{"formula": "orthorhombic Au₃TaSe₂S₂", "sg": "Cmm2", "xc": "r²SCAN", "bulk modulus [GPa]": 35}
{"formula": "orthorhombic SnAl₂O₄", "sg": "Ama2", "case": "Sn_Al⁰ center, 42-atom simulation cell", "xc": "HSE", "calculated widest gap near the Fermi level [eV]": 1.633, "calculated gap between filled and empty levels [eV]": 1.633, "net spin moment of the cell [μB]": 1, "largest spin moment on one atom [μB]": 0.172}
{"formula": "tetragonal RbLiWO₄", "sg": "I4̄", "case": "Va_O⁰ center, 28-atom simulation cell", "xc": "r²SCAN", "mean outward shift of the defect site's first shell of neighbours [Å]": -0.095, "largest shift of a host atom [Å]": 0.966}
{"formula": "monoclinic Hf₄SiC₂", "sg": "P2₁/m", "xc": "r²SCAN", "lattice constant a [Å]": 3.376, "lattice constant b [Å]": 11.53, "lattice constant c [Å]": 5.799}
{"formula": "Zr6CoIn2", "sg": "P-62m", "case": "Ta substituting for Zr (13-fold site), 1 in 18", "xc": "HSE", "density of states within about 0.4 eV of the Fermi level [states/eV per atom]": 0.816}
{"formula": "Ni4AgAuSn8", "sg": "C2/m", "xc": "r²SCAN", "formation energy [eV per atom]": -0.15}
{"formula": "triclinic AgZn₃InS₅", "sg": "P1", "xc": "HSE", "lattice constant a [Å]": 6.458, "lattice constant b [Å]": 6.829, "lattice constant c [Å]": 10.44}
{"formula": "orthorhombic HfRhAs(001)", "sg": "Pnma", "case": "11.3 Å thin film", "xc": "AM05", "density of states within about 0.2 eV of the Fermi level [states/eV per atom]": 0.391}